First-principles data

PBE+U run on Sr2RuFeO6 in I4/mmm finished: formation enthalpy = -2.34 eV atom⁻¹
GFN1-xTB (tight binding) run on anatase TiO2 in I41/amd, -3% biaxial strain in the (110) plane, other dimensions held finished: lowest zone-center optical phonon frequency (negative if imaginary) = -59.97 cm-1
PBEsol run on CoFe in Amm2, +2.4% biaxial strain in the (100) plane, other dimensions held (remark: doubtful) finished: ΔE vs. the undeformed cell = 18.44 meV per atom
PBEsol run on Fe4Co5Pt in Cmmm, uniaxially strained by -1% along [001] finished: density of states within about 0.2 eV of the Fermi energy = 0.969 states/eV per atom, spin polarization near the Fermi level = -64.03 %, largest atomic spin magnetic moment = 2.579 μ_B, ΔE vs. the undeformed cell = 0.828 meV per atom, uniaxial normal stress (compression negative) = -2.067 GPa
HSE03 run on SnZnO2 in P4mm finished: calculated band-gap energy = 2.18 eV
PBEsol run on HfGeSi2O8 in P2/m finished: electron effective mass m* = 0.57 m0
GFN1-xTB (tight binding) run on wurtzite AlAs in P63mc finished: elastic stiffness constant C44 = 22.05 GPa, polycrystalline Poisson's ratio ν (Hill average) = 0.321, empirical-model Hv = 4.142 GPa, longitudinal sound velocity v_l (polycrystalline) = 5.158 km s⁻¹, polycrystalline transverse sound velocity = 2.651 km s⁻¹, Debye temperature from elastic constants = 317.0 K [experiment: AlAs (F-43m): Knoop hardness = 490 kgf/mm², longitudinal speed of sound = 5.7 km/s (approximate, derived from GaAs/AlAs superlattice line frequencies with elastic model, along growth axis, Raman folded acoustic phonons); AlAs (sphalerite, F-43m): Debye temperature = 417 K; AlAs (zincblende, F-43m): Poisson's ratio = 0.3]
PBEsol+D3+SOC run on InSbTe3, freestanding sheet, -0.75% in-plane biaxial strain (remark: doubtful) finished: EA = 4.51 eV
MACE-MPA-0 (machine-learned potential) run on Ag3Pd3Sn2 in P-6m2 (remark: without LO-TO splitting) finished: top zone-centre optical mode = 155 cm-1
PBE run on Ga4PN3 in P-43m, at 5 GPa finished: unit-cell parameter a = 4.748 angstrom, density = 5.460 g/cm³, avg. NN distance r_NN = 2.034 angstrom, shortest P–X distance (X in the first shell) = 2.218 angstrom, maximum first-shell P–neighbour separation r_max = 2.218 angstrom, volume change = -3.416 %
Stillinger-Weber (force field) run on wurtzite ZnSe in P63mc, +2% biaxial strain in the (0001) plane finished: lowest zone-center optical phonon frequency (negative if imaginary) = 73.57 cm-1
PBE run on CsCl-type CoSi in Pm-3m finished: net spin moment = 0.30 μ_B/atom
PBE+D3(BJ) run on SnPtTe4 in P2/m finished: average nearest-neighbor distance at the 3-coordinate Te site = 2.859 angstrom
PBEsol run on In3GaSe4, freestanding sheet, +2% in-plane biaxial strain finished: EA = 4.55 eV
PBE run on TiTaO4 in Cmmm finished: net spin moment = 0.12 μ_B/atom
RPBE run on In2AlGaO6 in R3, at 12 GPa finished: calculated band-gap energy = 2.65 eV
PBE run on Zn4SnSiO8 in I-4 finished: electron effective mass m* = 0.27 m0
r²SCAN run on ReFe2Si in Fm-3m, on the lattice of MnFe2Si finished: net spin moment = 0.68 μ_B/atom
SevenNet-0 (machine-learned potential) run on Sc3TiN4 in Pm-3m, +3% uniaxial strain along [111] finished: volume per atom = 11.1 Å^3/atom
HSE06 run on Ge2Sb2STe4 in Cm finished: calculated band-gap energy = 0.35 eV
PBE run on BaSrNb2O6 in P4/mmm finished: density of states within about 0.2 eV of the Fermi energy = 0.265 states/eV per atom
PBEsol run on HfV3Si8 in Amm2, uniaxially strained by -0.75% along [001] finished: unit-cell parameter a = 7.176 angstrom, lattice parameter b = 3.466 angstrom, unit-cell edge length c = 13.02 angstrom, density = 5.701 g/cm³, avg. NN distance r_NN = 2.460 angstrom, shortest Hf–X distance (X in the first shell) = 2.629 angstrom
PBE0 run on Mg2Hf3O8 in P63mc finished: calculated minimum direct band gap = 6.906 eV
PBEsol run on RbCuO in I4/mmm (remark: doubtful) finished: hole effective mass (harmonic mean over directions) = 5.056 m0
PET-MAD-S 1.6 (machine-learned potential) run on ZrVSi2 in Pmmm (remark: without LO-TO splitting) finished: top zone-centre optical mode = 415 cm-1
r²SCAN run on ZrP2 in Pnma, uniaxially strained by -1.5% along [010] (remark: doubtful: the average over energy may be far from the value at the Fermi level itself, and can even change the other way) finished: density of states within about 0.4 eV of the Fermi energy = 0.162 states/eV per atom
PBE run on ZrSiC2 in P3m1 (remark: doubtful: it includes the strain energy of another functional's geometry) finished: formation enthalpy = -0.03 eV atom⁻¹
PET-OMat-S (machine-learned potential) run on TiVSi4 in Amm2 (remark: without LO-TO splitting) finished: top zone-centre optical mode = 455 cm-1
PBE run on Hf3ZrN4 in Cmmm, at 6 GPa finished: unit-cell parameter a = 6.391 angstrom, lattice parameter b = 9.038 angstrom, unit-cell edge length c = 3.193 angstrom, density = 12.29 g/cm³, avg. NN distance r_NN = 2.243 angstrom, shortest N–X distance (X in the first shell) = 2.227 angstrom
GFN1-xTB (tight binding) run on In3Ga3As5Sb in Cm, uniaxial [010] strain of +2.25%, laterally clamped finished: ΔE vs. the undeformed cell = 3.414 meV per atom, uniaxial normal stress (compression negative) = 1.835 GPa
PBEsol run on TiNbS4 in I41/a (remark: doubtful) finished: density of states within about 0.4 eV of the Fermi energy = 0.532 states/eV per atom, spin polarization near the Fermi level = 38.73 %, largest atomic spin magnetic moment = 0.457 μ_B
PBE run on CaMn2Pb2 in I4/mmm (remark: not the ground state) finished: volume per atom = 25.4 Å^3/atom